Computed values

| formula | system | theory | remark | X-ray absorption onset E_onset at the O K edge (0.25 Mb criterion) [eV] | intensity-weighted mean energy of the O K-edge absorption (528–548 eV) [eV] | energy of the 1st of 4 peaks in the oxygen K-edge X-ray absorption spectrum [eV] | energy of the 2nd of 4 peaks in the O K-edge XANES [eV] | photon energy at the 3rd of 4 O K-edge absorption maxima [eV] | O K-edge XAS peak position (4th of 4 peaks) [eV] |
|---|---|---|---|---|---|---|---|---|---|
| amorphous InGaZnO4 of low density (5.24 g/cm³) | O atom (neighbours Ga at 1.87 Å (which has 4 O), Zn at 1.90 Å (4 O), Zn at 1.91 Å (4 O)), defect-free, quenched sample 4, 1 eV broadening, energy scale calibrated to ZnO's measured peak | r2SCAN with half a core hole | such values missed their lab check; a learned potential made the glass | 532.24 | 539.05 | 536.7 | 538.4 | 541.1 | 546.9 |